Computed values

Task: estimate the PBEsol result for Ge3Se (space group Cmcm, No. 63).
Answer: compression modulus 62 GPa

Q: What does HISS give for C3H6N8 (space group P-1) (+2% biaxial strain in the (001) plane) (remark: doubtful)?
A: The hole effective mass (harmonic mean over directions) is 3.078 mₑ.

Q: What does PBEsol give for intermetallic TiNb11 (space group Cmmm, No. 65) (-3% axial strain in the [100] direction)?
A: The V/N is 17.4 Å3/atom.

Q: What does HSE06 give for NiVO4 (nickel vanadium oxide) (space group P2/c, No. 13) (at a pressure of 3 GPa)?
A: The largest local magnetic moment (spin contribution) is 0.929 μB.

Task: estimate the WC result for BeCd3SSe3 (space group P3m1, No. 156).
Answer: electron effective mass 0.10 mₑ

Q: What does r²SCAN+SOC give for intermetallic CoAg2Cu (space group P4/mmm, No. 123) (lattice fixed to that of CoPt2Cu)?
A: The DOS near E_F (about ±0.2 eV) is 0.395 states/eV per atom, the largest local magnetic moment (spin contribution) is 1.985 μB and the max. abs. orbital moment on a single atom is 0.081 μB.

Q: What does PBEsol give for SrPtF6 (strontium platinum fluoride) (space group Fm-3m, No. 225) (+4.5% isotropic strain within the (001) plane) (remark: doubtful)?
A: The hole effective mass (harmonic mean over directions) is 7.143 mₑ.

Task: estimate the B1WC result for C16H14IN3S2 (space group P1, No. 1) (at a pressure of 3 GPa).
Answer: calculated E_g 3.43 eV